DFT results

r2SCAN on HSE06 geometries gives O(C)–V(C) in 4H-silicon carbide (4H polytype, charge -1, spin 1/2, on the hexagonal site of C and the quasi-cubic site of C, about Cs symmetry, nucleus: C with 4 Si at 1.88 to 1.97 Å, 4.01 Å from the atom with the most spin, mean of 2 alike) (remark: in a test radical the isotropic part was over 25% off the all-electron value) a carbon-13 contact hyperfine coupling of 40.7 MHz and a dipolar part of the ¹³C hyperfine interaction, (A∥ − A_iso)/2 of 2.62 MHz.

PBEsol on HSE06 geometries gives a vacancy of C in C (Fd-3m) (charge +1, spin 1/2, about C2v symmetry, nucleus: C with 4 C at 1.48 to 1.55 Å, 1.48 Å from the atom with the most spin, mean of 2 alike) a carbon-13 contact hyperfine coupling of -8.01 MHz, a dipolar part of the ¹³C hyperfine interaction, (A∥ − A_iso)/2 of 2.09 MHz and a Voronoi spin population of the atom of 0.010 electrons.

PBEsol on HSE06 geometries gives C(Si)–C(Si) in low quartz (silicon dioxide) (charge +1, spin 1/2, about C1 symmetry, nucleus: C with 3 O at 1.27 to 1.28 Å, part of the defect, 3.99 Å from the atom with the most spin) a carbon-13 contact hyperfine coupling of 0.00 MHz, a dipolar part of the ¹³C hyperfine interaction, (A∥ − A_iso)/2 of 0.27 MHz and a Voronoi spin population of the atom of 0.000 electrons.